tetragonal In6 La1 Pd4 (space group I-42m) | DFT-r2SCAN | number of 5s electrons per indium atom in filled states: 1.2 | EF-referenced center of mass of the occupied In 5s partial DOS: -5.42 eV | number of 5p electrons per indium atom in filled states: 1.9 | EF-referenced center of mass of the occupied In 5p partial DOS: -2.70 eV
orthorhombic Mn1 O4 S1 (space group Pmn2₁) | r²SCAN+U | number of 3d electrons per manganese atom in filled states: 5.1 | barycentre of the filled part of the Mn 3d band referenced to the valence band edge Ev: -1.93 eV | number of 3p electrons per sulfur atom in filled states: 1.2 | barycentre of the filled part of the S 3p band referenced to the valence band edge Ev: -7.03 eV | number of 2p electrons per oxygen atom in filled states: 4.9 | barycentre of the filled part of the O 2p band referenced to the valence band edge Ev: -3.81 eV
Na2AgYBr6 (space group R3) | r²SCAN+rVV10 | number of 4d electrons per silver atom in filled states: 9.9 | barycentre of the filled part of the Ag 4d band referenced to the valence band edge Ev: -1.69 eV | number of 4d electrons per yttrium atom in filled states: 1.7 | number of 4p electrons per bromine atom in filled states: 5.5 | barycentre of the filled part of the Br 4p band referenced to the valence band edge Ev: -1.84 eV
triclinic C₁₁H₁₆Cl₂CuN₄ (space group P-1) | r²SCAN+rVV10 | number of 2p electrons per nitrogen atom in filled states: 3.3 | barycentre of the filled part of the N 2p band referenced to the valence band edge Ev: -5.16 eV | number of 1s electrons per hydrogen atom in filled states: 0.6 | barycentre of the filled part of the H 1s band referenced to the valence band edge Ev: -4.96 eV | number of 3d electrons per copper atom in filled states: 9.3 | barycentre of the filled part of the Cu 3d band referenced to the valence band edge Ev: -2.16 eV